Simulation summary

Task: estimate the r2SCAN result for orthorhombic ordered GeS₀.₂₅Se₀.₇₅ (Pmmm, #47).
Answer: shear modulus (Hill average) 47.76 GPa, Young's modulus (Hill average) 114.6 GPa, Poisson's ratio (Hill average) 0.200, longitudinal speed of sound in a polycrystal 4.864 km/s, transverse speed of sound in a polycrystal 2.978 km/s and elastic Debye temperature 351.7 K

Q: What does LDA give for Pb3Zr2TiO9 (P3m1) (remark: doubtful: it includes the strain energy of another functional's geometry)?
A: The formation energy is -2.79 eV/atom.